Simulation summary

With DFT (r2SCAN), we obtain for a (1 0 1) slab of Mg3Au2In intermetallic [P4/mmm] (9.4 Å film) (remark: doubtful) a density of states within about 0.2 eV of the Fermi level of 0.315 states/eV per atom. With DFT (r2SCAN), we obtain for Sc3PdGa2 intermetallic [P4/mmm] a density of states within about 0.2 eV of the Fermi level of 0.394 states/eV per atom.